DFT results

With PBEsol+D3(BJ), we obtain for ordered Cs0.5K0.5Mg0.5Cd0.5Sb (Pmm2) an average volume per atom of 31.5 Å3/atom.

Calculations on Ni7AgAu4In4 (P-43m) with r²SCAN yield an average volume per atom of 14.9 Å3/atom.

With r2SCAN+SOC, we obtain for GaMg3 (Pm-3m) an average volume per atom of 20.1 Å3/atom.

With r²SCAN, we obtain for BiPtAs (P213) an average volume per atom of 21.8 Å3/atom.